formula, space group, theory, V/N [Å^3/atom]
HgSrS2, C2/m, r2SCAN, 28.7